Calculated properties

[DFT-r2SCAN] TaGeSi in P3212: D_calc = 10.26 g cm⁻³, E_hull (compound itself excluded from the hull) = 84 meV per atom, cohesive energy of the solid = 5.78 eV/atom, total DOS at the Fermi energy = 0.40 per eV per atom
[Boltzmann equation in the hybrid HSE06] stannite Cu2HgGeTe4 in I-42m, temperature: 300: mode-averaged phonon linewidth normalized by frequency at 300 K with the HSE06 hybrid functional = 2.5 %, relative coherence contribution to the lattice thermal conductivity at 300 K (HSE06) = 2.82 %
[r2SCAN+rVV10] NaGaS2 in I-42d: net magnetic moment μ = 0.00 μ_B/atom
[r2SCAN+rVV10] Ag2CdSnTe4 in I-4, temperature: 300: r2SCAN BTE lattice thermal conductivity along c at 300 K = 1.11 W/mK
[DFT-r2SCAN] Pt2B in P63/mmc: root mean square Fermi velocity = 5.37 10⁵ m/s, intraband plasma frequency for a-axis polarisation = 6.15 eV, plasma frequency along the b axis = 6.15 eV, plasma energy along the c direction = 5.59 eV
[r2SCAN+rVV10] Ag2InAlSe4 in I-4: r2SCAN Boltzmann-transport lattice thermal conductivity κ_l along the best-conducting direction at 300 K = 0.53 W/mK
[DFT-r2SCAN] LiCaBi in Pnma: ε_elec from r2SCAN = 10.51
[r2SCAN, from the Fermi surface] Y2MgPd2 in P4/mbm: mean plasma frequency = 3.85 eV